Simulation summary

crystal, symmetry, case, method, remark, result
Heusler MnRh2Si, -, -, r²SCAN, without LO-TO splitting, highest zone-center phonon frequency 271 cm-1
Zr4Zn3In, P4/mmm, at the lattice parameters of Zr4Au3In, GGA-PBEsol, -, phonon-limited resistivity at 300 K 31.5 μΩ cm